First-principles data

## intergranular diffusion of tantalum along the Σ5(210)[001] symmetrical tilt boundary of bcc molybdenum
RPBE results
remark: the same calculation in r2SCAN missed its lab check; may depend on the cell's width
segregation energy from its most stable site in bulk Mo (negative if bound): -0.13 eV

## silicon diffusion along the CSL heterointerface of Mo(110) and β-phase Si₃N₄(0001), 15:2 heterointerface supercell, azimuthal angle 19.5°, misfit strain of 3.6% and 1.5% accommodated in Si₃N₄
PBEsol results
remark: the same calculation in r2SCAN missed its lab check; an idealized interface
segregation energy from its most stable site in bulk Mo (negative if bound): -0.54 eV